First-principles data

With r²SCAN, we obtain for the N-terminated rock-salt TaN(111) / hcp Ru(0001) junction (listed from the bottom up, matched at 3:4 surface cells, strained by up to 0.2%, each crystal's close-packed rows turned from the last one's by 30°) (remark: this method missed its lab check; an idealized interface; a layer is distorted or partly rebuilt; counted to the lower form of the bare face) a work of adhesion (between the lower TaN and the upper Ru) of 2.52 J/m².
With r²SCAN, we obtain for the Ti-terminated C49 TiSi2(010) / 7 atomic planes of Ta-terminated rock-salt TaN(111) / Ti-terminated C49 TiSi2(010) junction (bottom/middle/top, surface cell ratio 8:12:8, ε_max = 2.9%, in-plane rotation of close-packed rows between adjacent crystals 11° (lower interface), 11° (upper interface)) (remark: this method missed its lab check; an idealized interface) a work of adhesion (between the TaN and the upper TiSi2) of 4.08 J/m².